{"formula": "monoclinic ZrO2", "sg": "P2_1/c", "case": "(001)-oriented surface, 5.2 Å thick film", "expt.": "ZrO2 (phase not stated): electron affinity = 2.5 eV", "xc": "DFT-LDA", "CBM depth below vacuum [eV]": 3.70}
{"formula": "Zn2PI", "sg": "R3m", "case": "sheet, 2L", "xc": "PBE+D3(BJ)", "remark": "doubtful", "CBM depth below vacuum [eV]": 2.91}
{"formula": "HfSnO4", "sg": "Cmmm", "case": "(100)-oriented surface, 16.9 Å thick film", "xc": "DFT-LDA", "CBM depth below vacuum [eV]": 6.32}
{"formula": "gamma-GaSe", "sg": "R3m", "case": "sheet, 3 layers", "expt.": "GaSe (phase not stated): electron affinity = 3.35 eV", "xc": "PBE+D3(BJ)", "CBM depth below vacuum [eV]": 4.07}